First-principles data

crystal  symmetry  case  method  remark  ω_max(Γ) [1/cm]
MgZr4Co5  #123  -  EAM (force field)  without LO-TO splitting  293
FeTi2BiO6  #107  -  PET-OMat-S (machine-learned potential)  without LO-TO splitting  937
C24H12B2N4S4  #2  at 2 GPa  r2SCAN+D3(BJ)  without LO-TO splitting  3238
PbSn4Se5  #87  -  PET-OMat-S (machine-learned potential)  without LO-TO splitting  124